First-principles data

formula & system & theory & remark & result \\
\hline
HfO2 on Ga-terminated GaAs(001) & mean line of the regular As atoms inside the GaAs in a stack & r²SCAN ΔSCF on HSE06 geometries & one small model of the interface & difference of the As 3d binding energy from that of gaseous AsH3 (the solid's counted from the valence band maximum of GaAs, and the gas's from the vacuum level) -8.22 eV \\
TiO$_2$ (rutile) & (110) film at +0.5% biaxial strain, space group Ima2, the ideal rutile cell's axes a ≤ b & PBEsol & not checked against measurements; undoped rutile TiO2 comes out much too soft & mean polar displacement of Ti along a 0.000 Å; mean polar displacement of Ti along b 0.000 Å; mean polar displacement of Ti along c 0.000 Å; ionic polarization from formal charges 0.0 μC/cm² \\
aqueous cleavage of the Si-Si bond of SiH(OH)-SiH2 in the ring SiH(OH)(SiH2)4 (a cluster model of amorphous silicon) by HF & microsolvated by 3 extra waters, 1 mol/L etchant, associative route & ωB97M-V/C-PCM//B3LYP-D4 & this method missed its lab check & Gibbs energy of the reactant complex relative to the separated reactants (25 °C) 23.4 kJ/mol; Gibbs energy of the first transition state relative to the separated reactants (Si-F forms and 2 H transfers, 25 °C) 67.5 kJ/mol; Gibbs energy of the first intermediate relative to the separated reactants (adduct, 25 °C) 58.1 kJ/mol; Gibbs energy of the second transition state relative to the separated reactants (Si-Si breaks, 25 °C) 78.4 kJ/mol; Gibbs energy of the second intermediate relative to the separated reactants (with the bond broken and a new group on the center, 25 °C) 63.8 kJ/mol; Gibbs energy of the product complex relative to the separated reactants (25 °C) -98.7 kJ/mol \\
SiO$_2$ on (001) silicon under 1.5% in-plane biaxial compression & Si dangling bond (backed by two Si and one O) (charge 0; spin moment 1 μB; 0.8 Å into the Si from the interface; nearest its centre are Si at 0.0 Å, O at 1.6 Å and Si at 2.3 Å) in a stack & PBEsol on HSE06 geometries & atoms' shifts narrowly missed their lab check; one small model of the interface & initial-state O 1s binding-energy shift caused by the defect (one atom 3.7 Å from the defect's centre) 0.02 eV; initial-state Si 2p binding-energy shift caused by the defect (mean over 2 atoms 3.7 Å from the defect's centre, the lower in value of 2 sorts there) -0.03 eV; initial-state Si 2p binding-energy shift caused by the defect (one atom 3.7 Å from the defect's centre, the higher in value of 2 sorts there) 0.05 eV; initial-state Si 2p binding-energy shift caused by the defect (mean over 3 atoms 3.8 Å from the defect's centre) 0.01 eV; initial-state O 1s binding-energy shift caused by the defect (one atom 3.8 Å from the defect's centre) 0.02 eV; initial-state O 1s binding-energy shift caused by the defect (one atom 3.9 Å from the defect's centre) -0.04 eV \\